Hydrogen at an interstitial site in alpha-FeP$_4$ (P2$_1$/c) (Δμ at the growth limit of lowest defect ΔH$_f$) was studied in r²SCAN with HSE06 band edges, where its E$_{form}$ at the VBM (q = +1) equals 0.55 eV and its E$_{form}$ at the VBM (q = -1) equals 3.40 eV. A vacant oxygen site in schafarzikite-type MgSb$_2$O$_4$ (Wyckoff site 8h, x = 0.13, y = 0.4, z = 0, growth conditions giving the lowest defect formation energy) was studied in r²SCAN with HSE06 band edges (remark: further charges may be stable), where its E$_{form}$ at the VBM (q = +2) equals -1.73 eV, its E$_{form}$ at the VBM (q = +1) equals 0.17 eV and its E$_{form}$ at the VBM (q = 0) equals 2.08 eV. Within r²SCAN+rVV10 with HSE06 band edges, Zr on La's site in BaLaAgSe2S (Cmcm) (in the growth that favours it most) (remark: further charges may be stable) is found to have an E$_{form}$ at the VBM (q = +1) of -0.43 eV, an E$_{form}$ at the VBM (q = 0) of 1.37 eV and an E$_{form}$ at the VBM (q = -1) of 4.16 eV. Within r²SCAN with HSE06 band edges, an aluminum antisite on the molybdenum site in Al$_2$MoO$_6$ (P4$_2$/mnm) (Δμ at the growth limit of lowest defect ΔH$_f$) (remark: further charges may be stable) is found to have an E$_{form}$ at the VBM (q = -2) of 6.04 eV and an E$_{form}$ at the VBM (q = -3) of 7.60 eV. Within r²SCAN with HSE06 band edges, lead-site thulium in alpha-PbO$_2$ (chemical potentials set by the host's decomposition products) (remark: further charges may be stable) is found to have an E$_{form}$ at the VBM (q = +1) of 0.08 eV. B on Sn's site in Nb2NiRuSn2 (I-42d) (in the growth that favours it most) was studied in r²SCAN with HSE06 band edges (remark: further charges may be stable), where its E$_{form}$ at the VBM (q = +1) equals 3.69 eV, its E$_{form}$ at the VBM (q = 0) equals 4.02 eV and its E$_{form}$ at the VBM (q = -1) equals 4.18 eV. Within r²SCAN with HSE06 band edges, Zr vacancy in Mg4ZrN4 (P-1) (in the growth that favours it most) (remark: further charges may be stable) is found to have an E$_{form}$ at the VBM (q = +4) of 0.85 eV, an E$_{form}$ at the VBM (q = +3) of 1.61 eV, an E$_{form}$ at the VBM (q = +2) of 2.27 eV, an E$_{form}$ at the VBM (q = +1) of 3.61 eV, an E$_{form}$ at the VBM (q = 0) of 5.69 eV and an E$_{form}$ at the VBM (q = -1) of 7.60 eV. Ca vacancy in CaAl4S7 (Pmn21) (in the growth that favours it most) was studied in r²SCAN with HSE06 band edges (remark: further charges may be stable), where its E$_{form}$ at the VBM (q = -2) equals 4.59 eV. Within r²SCAN with HSE06 band edges, the zinc self-interstitial in Bi$_6$ZnO$_7$(PO$_4$)$_2$ (C2) (Δμ at the growth limit of lowest defect ΔH$_f$) is found to have an E$_{form}$ at the VBM (q = +2) of -3.28 eV and an E$_{form}$ at the VBM (q = 0) of 2.60 eV. Within r²SCAN+rVV10 with HSE06 band edges, hydrogen at an interstitial site in MgCd$_4$Te$_5$ (I-4m2) (Δμ at the growth limit of lowest defect ΔH$_f$) is found to have an E$_{form}$ at the VBM (q = +1) of 0.97 eV and an E$_{form}$ at the VBM (q = -1) of 3.49 eV. A vacant silicon site in Cu$_4$SiP$_8$ (I4$_1$/a) (Δμ at the growth limit of lowest defect ΔH$_f$) was studied in r²SCAN with HSE06 band edges, where its E$_{form}$ at the VBM (q = -3) equals 7.01 eV and its E$_{form}$ at the VBM (q = -4) equals 8.76 eV. Within r²SCAN+rVV10 with HSE06 band edges, boron-site germanium in Sn$_5$(BF$_4$)F$_9$ (P2$_1$/c) (Δμ at the growth limit of lowest defect ΔH$_f$) is found to have an E$_{form}$ at the VBM (q = +1) of -0.63 eV, an E$_{form}$ at the VBM (q = 0) of 1.19 eV and an E$_{form}$ at the VBM (q = -1) of 3.12 eV.